Calculated properties

| formula | space group | functional | calculated band gap [eV] |
|---|---|---|---|
| MgZn₂S₃ | Cc | HSE | 3.73 |